Computed values

* Fe2CoNi (P4/mmm): EAM (force field) (remark: doubtful: it relaxed to a cell whose proportions differ from the given one's by over 8%) lowest zone-centre optic mode frequency (negative when imaginary) 72.18 cm^-1